DFT results

* interstitial hydrogen in amorphous indium gallium oxide (In:Ga = 2:1), number of atoms: 180, sample index: 7, Fermi level: CBM, reference: ½H2: DD-PBE0 (remark: a learned potential made the glass; not checked against measurements) ΔE_f of OH adjacent to two trapped electrons at its lowest-energy site (q = -1) 0.26 eV
* a-In-Ga-Zn-O (In:Ga:Zn = 1:3:2) containing an H_i defect, number of atoms: 168, sample index: 2, Fermi level: CBM, reference: ½H2: HISS (remark: a learned potential made the glass; not checked against measurements) minimum E_form over sites (q = -1, non-hydride structures omitted at q = -1) 0.18 eV